Task: estimate the HSE06 result for a Ca(Ba) center (site 2 of 3) in tetragonal Ba₅Hf₄S₁₃ [I4/mmm, no. 139] (1 out of 10).
Answer: substitution energy 1.54 eV

Q: What does r2SCAN+SOC give for a La(Y) center (8-fold site) in hexagonal Y₅Ge₃O [P6₃/mcm, no. 193] (1 out of 20) (remark: doubtful: it includes the strain energy of another functional's geometry)?
A: The substitution energy is 0.62 eV.

Task: estimate the SevenNet-0 (machine-learned potential) result for an Ag(In) center in rock-salt indium(II) telluride (1 out of 16).
Answer: substitution energy 0.39 eV

Task: estimate the r2SCAN+D3(BJ) result for Br substituting for Te (next to 1 Mo and 2 Nb) in NbMo3Se6Te2 [P1] (1 in 4).
Answer: substitution energy -1.28 eV